DFT results

Task: estimate the HSE06 ΔSCF on r2SCAN geometries result for an O atom (neighbours Zn at 1.97 Å (which has 4 O), Zn at 2.04 Å (4 O), In at 2.09 Å (5 O), In at 2.33 Å (6 O); 2.45 Å from the defect) at an O vacancy (charge 0; the missing O was bonded to 1 Ga and 3 Zn; nearest metals Ga at 1.4 Å, Zn at 1.7 Å, Zn at 1.8 Å, Zn at 2.5 Å and Zn at 3.5 Å) in amorphous In-Ga-Zn oxide (In:Ga:Zn = 1:3:6) (remark: not checked against measurements; a learned potential made the glass).
Answer: E$_{B}$(O 1s) − ⟨E$_{B}$(O 1s, defect-free film)⟩ -0.03 eV

Task: estimate the r2SCAN ΔSCF on r2SCAN+rVV10 geometries result for an O atom (bonded to C; one of 2 alike) of intact adsorbed CoCp(CO)2 on dried amorphous SiO2, with strained, exposed Si and 1.4 free OH per nm² (coverage 0.69 per nm²) (remark: not checked against measurements; one small patch, and a learned potential made the glass; the surface is metastable, as it has a lower form; at best metastable, as a reacted form is lower).
Answer: core-level O 1s binding-energy shift (relative to O bonded to C in gaseous CoCp(CO)2) 1.09 eV, initial-state part of the O 1s shift (relative to O bonded to C in gaseous CoCp(CO)2) 1.76 eV and final-state (screening) part of the O 1s shift (relative to O bonded to C in gaseous CoCp(CO)2) -0.67 eV

Task: estimate the r2SCAN ΔSCF result for an O atom (neighbours In at 2.17 Å (which has 6 O), In at 2.19 Å (6 O), In at 2.35 Å (6 O), In at 2.40 Å (5 O); 3.86 Å from the defect) at an O vacancy (charge 0; the missing O was bonded to 4 In; nearest metals In at 1.8 Å, In at 2.0 Å, In at 2.4 Å, In at 2.7 Å and In at 3.6 Å) in amorphous In-Ga-Zn oxide (In:Ga:Zn = 4:1:1) (remark: not checked against measurements; a learned potential made the glass; it may ionize in a larger cell).
Answer: E$_{B}$(O 1s) − ⟨E$_{B}$(O 1s, defect-free film)⟩ -0.40 eV

Q: What does LAK ΔSCF on r2SCAN geometries give for an O atom (neighbours Zn at 1.90 Å (which has 4 O), In at 2.08 Å (5 O), In at 2.15 Å (6 O), In at 2.28 Å (6 O)) in a-In–Ga–Zn–O with cation ratio In:Ga:Zn = 2:1:3 (quenched sample no. 3, free of defects) (remark: not checked against measurements; a learned potential made the glass)?
A: The E$_{B}$(O 1s) − ⟨E$_{B}$(O 1s, defect-free film)⟩ is -0.06 eV.

Task: estimate the PBEsol ΔSCF on HSE06 geometries result for an added O atom (bonded to 2 Si at 1.62 Å with an angle of 124°; 1.1 Å into the amorphous SiO2 from the Si/SiO2 interface at the channel's upper face) at interstitial O (charge 0; 1.1 Å into the amorphous SiO2 from the Si/SiO2 interface at the channel's upper face) in a stack of (001) silicon with HfO$_{2}$ over an interlayer of SiO$_{2}$ (remark: atoms' shifts narrowly missed their lab check; one small model of the interface; atoms move off their sites).
Answer: O 1s BE shift vs. the mean BE inside defect-free a-SiO$_{2}$ on the channel's top surface -0.49 eV, initial-state part of the O 1s CLS referenced to the defect-free amorphous SiO$_{2}$ mean line on the channel's upper face -0.25 eV and final-state effect on the O 1s core-level shift relative to the mean O 1s line of pristine amorphous SiO$_{2}$ on the channel's upper face -0.24 eV

Q: What does HSE06 ΔSCF on r2SCAN geometries give for an O atom (neighbours Ga at 1.81 Å (which has 5 O), Zn at 1.87 Å (5 O), Zn at 2.01 Å (4 O); 3.03 Å from the defect) at an O vacancy holding one H (charge +1; as H on metal; the missing O was bonded to 3 Ga; nearest metals Ga at 1.8 Å, Ga at 1.8 Å, Ga at 3.3 Å, Ga at 3.4 Å and Ga at 3.4 Å) in a-In–Ga–Zn–O with cation ratio In:Ga:Zn = 1:3:2 (remark: not checked against measurements; a learned potential made the glass; without the cell's charged background, about 0.2 eV higher per unit of positive charge)?
A: The E$_{B}$(O 1s) − ⟨E$_{B}$(O 1s, defect-free film)⟩ is -0.90 eV.

Task: estimate the HSE06 ΔSCF result for an O atom (bonded to 1 H at 0.98 Å, 1 Zn at 1.95 Å and 1 Hf at 2.15 Å; bonded to the added H; 0.2 Å into the amorphous HfO2 from the interface) at an O vacancy with added H (charge +3; 1.0 Å into the amorphous HfO2 from the interface) in a stack of amorphous InGaZn$_{4}$O$_{7}$ with an amorphous HfO$_{2}$ overlayer (remark: atoms' shifts narrowly missed their lab check; one small model of the interface; includes a wider rearrangement of the stack; atoms move off their sites; the passivant doesn't stay bonded at the defect).
Answer: defect-induced shift in the O 1s binding energy of the same atom 2.37 eV

Q: What does HSE06 ΔSCF on r2SCAN geometries give for an O atom (of a hydroxyl; neighbours Ga at 1.96 Å (which has 6 O), Zn at 2.01 Å (4 O), Ga at 2.13 Å (5 O); H at 0.983 Å; 0.98 Å from the defect) at interstitial H (charge -1; as a hydroxyl; nearest metals Zn at 2.4 Å, Ga at 2.4 Å, Ga at 2.4 Å, Ga at 2.5 Å and Ga at 2.7 Å) in amorphous In-Ga-Zn oxide (In:Ga:Zn = 1:4:1) (remark: a learned potential made the glass; metals trap two of the electrons, and in HSE06 such forms are almost never as stable as charge +1; includes a lasting rearrangement of the glass; without the cell's charged background, about 0.2 eV higher per unit of positive charge)?
A: The E$_{B}$(O 1s) − ⟨E$_{B}$(O 1s, defect-free film)⟩ is 0.75 eV.

Q: What does r2SCAN ΔSCF on r2SCAN+rVV10 geometries give for an O atom (bonded to H and C) of intact adsorbed HCOOH on adsorbate-free In$_{2}$O$_{3}$(111) in the bixbyite structure (surface concentration Γ = 0.56 nm⁻²) (remark: not checked against measurements; at best metastable, as a reacted form is lower; a bond of the surface opens)?
A: The binding-energy shift ΔE$_{b}$ of the O 1s photoemission peak, taking O attached to both H and C in gas-phase HCOOH as zero is -3.57 eV, the ΔE$_{IS}$(O 1s) relative to O bonded to H and C in gaseous HCOOH is -1.84 eV and the final-state contribution to the O 1s core-level shift vs. gas-phase HCOOH O bonded to H and C is -1.73 eV.

Task: estimate the PBEsol ΔSCF on r2SCAN geometries result for Y on La's site next to interstitial H in hexagonal La2O3 (P-3m1) (charge -1, atom: O with 1 Y at 2.35 Å and 3 La at 2.35 to 2.39 Å, 2.4 Å from the defect) (remark: such values missed their lab check).
Answer: O 1s binding energy shift with respect to the corresponding site in the pristine bulk -0.13 eV and ΔE$_{B}$(O 1s) relative to the perfect-crystal O site average 0.00 eV

Task: estimate the PBEsol ΔSCF on HSE06 geometries result for an O atom (bonded to 1 Zn at 1.88 Å, 1 Ga at 1.92 Å and 1 In at 2.05 Å; 1.7 Å from the defect's centre; 5.9 Å into the amorphous In3GaZn2O8 from the interface) at an O vacancy (charge +2; 6.8 Å into the amorphous In3GaZn2O8 from the interface) in a stack of amorphous In$_{3}$GaZn$_{2}$O$_{8}$ with an amorphous Al$_{2}$O$_{3}$ overlayer (remark: atoms' shifts narrowly missed their lab check; one small model of the interface; includes a wider rearrangement of the stack; an unsure alignment).
Answer: defect-induced shift in the O 1s binding energy of the same atom -0.28 eV, initial-state term of ΔE$_{B}$(O 1s) relative to the same atom in the defect-free model -0.23 eV and screening part of the defect-induced O 1s core-level shift (same atom, with vs. without the defect) -0.05 eV

Q: What does LAK ΔSCF on r2SCAN geometries give for an O atom (neighbours Ga at 1.85 Å (which has 4 O), Ga at 1.86 Å (4 O), Ga at 1.96 Å (5 O); 3.0 Å from the defect) at an O vacancy (charge +2; the missing O was bonded to 3 Ga; nearest metals Ga at 2.2 Å, Ga at 2.6 Å, Ga at 2.6 Å, Ga at 3.1 Å and Ga at 3.2 Å) in amorphous In-Ga mixed oxide with a molar In-to-Ga ratio of 1:2 (remark: not checked against measurements; a learned potential made the glass; includes a lasting rearrangement of the glass; without the cell's charged background, about 0.2 eV higher per unit of positive charge)?
A: The E$_{B}$(O 1s) − ⟨E$_{B}$(O 1s, defect-free film)⟩ is 0.70 eV.

Q: What does LAK ΔSCF on r2SCAN geometries give for an O atom (neighbours Ga at 1.88 Å (which has 4 O), In at 2.05 Å (5 O), In at 2.36 Å (7 O), In at 2.44 Å (6 O); 2.31 Å from the defect) at an O vacancy (charge +2; the missing O was bonded to 3 In and 1 Ga; nearest metals In at 2.4 Å, In at 2.4 Å, In at 2.5 Å, Ga at 2.6 Å and Ga at 2.6 Å) in a-In–Ga–Zn–O with cation ratio In:Ga:Zn = 2:3:1 (remark: not checked against measurements; a learned potential made the glass; includes a lasting rearrangement of the glass; without the cell's charged background, about 0.2 eV higher per unit of positive charge)?
A: The E$_{B}$(O 1s) − ⟨E$_{B}$(O 1s, defect-free film)⟩ is 0.25 eV.

Task: estimate the LAK ΔSCF on r2SCAN geometries result for an O atom (neighbours Ga at 1.91 Å (which has 5 O), In at 2.06 Å (6 O), In at 2.18 Å (6 O), In at 2.32 Å (6 O); 2.36 Å from the defect) at an O vacancy (charge +2; the missing O was bonded to 3 In and 1 Zn; nearest metals In at 2.3 Å, In at 2.3 Å, Zn at 2.5 Å, In at 2.5 Å and Ga at 3.4 Å) in a-In–Ga–Zn–O with cation ratio In:Ga:Zn = 3:2:1 (remark: not checked against measurements; a learned potential made the glass; includes a lasting rearrangement of the glass; without the cell's charged background, about 0.2 eV higher per unit of positive charge).
Answer: E$_{B}$(O 1s) − ⟨E$_{B}$(O 1s, defect-free film)⟩ 0.07 eV

Task: estimate the r2SCAN ΔSCF on r2SCAN+rVV10 geometries result for an O atom (bonded to O, and to 2 Cu of the surface; one of 2 alike) of intact adsorbed O3 on bare (100)-oriented copper surface (surface concentration Γ = 0.99 nm⁻²) (remark: not checked against measurements; at best metastable, as a reacted form is lower).
Answer: O 1s XPS BE shift (ref. O bonded to O in O$_{3}$ gas, adsorbate-free surface WF added) -6.31 eV, oxygen 1s binding energy shift excluding final-state relaxation (measured from O bonded to one neighbouring O in O$_{3}$ vapour, aligned to the vacuum level by adding the adsorbate-free work function) -1.84 eV and final-state part of ΔBE(O 1s) vs. O bonded to O in O$_{3}$(g) (work function Φ of the adsorbate-free surface added) -4.47 eV

Task: estimate the LAK ΔSCF on r2SCAN geometries result for an O atom (neighbours Zn at 1.88 Å (which has 4 O), Zn at 2.02 Å (4 O), Zn at 2.03 Å (4 O), In at 2.31 Å (4 O); 2.54 Å from the defect) at an O vacancy holding one H (charge -1; as H on metal; the missing O was bonded to 2 In, 1 Ga and 1 Zn; nearest metals In at 1.8 Å, Zn at 1.9 Å, Ga at 2.3 Å, In at 2.6 Å and Zn at 3.0 Å) in amorphous InGaZnO4 (remark: not checked against measurements; a learned potential made the glass; it may ionize in a larger cell; metals trap two of the electrons, and in HSE06 such forms are almost never as stable as charge +1; without the cell's charged background, about 0.2 eV higher per unit of positive charge).
Answer: E$_{B}$(O 1s) − ⟨E$_{B}$(O 1s, defect-free film)⟩ -0.85 eV